K2Rb2SeS4 (Cmm2, No. 35) was studied in PBE, where its CBM effective mass equals 1.76 m_e.
A 2D slab of PAsO4 (Pnma, No. 62) (2-layer-thick film) was studied in r²SCAN+D3(BJ) (remark: doubtful), where its CBM effective mass equals 1.09 m_e.
Within r²SCAN+D3(BJ), a 2D slab of P-AuBr (2-layer-thick film) (remark: doubtful) is found to have a CBM effective mass of 0.82 m_e.
A sheet of CeZrO2S2 (R3m) (1 layer) was studied in PBE (remark: doubtful), where its CBM effective mass equals 3.23 m_e.
AlGaInAs3 (Imm2, No. 44) was studied in r²SCAN+D3(BJ), where its CBM effective mass equals 0.07 m_e.
Within r2SCAN, AlGa2In2P2As3 (Cm, No. 8) is found to have a CBM effective mass of 0.08 m_e.
Within PBE+D3(BJ), a sheet of PbSn3O4 (Amm2) (2 layers) is found to have a CBM effective mass of 0.40 m_e.
Li2NbBiO6 (R-3) was studied in PBEsol, where its CBM effective mass equals 0.70 m_e.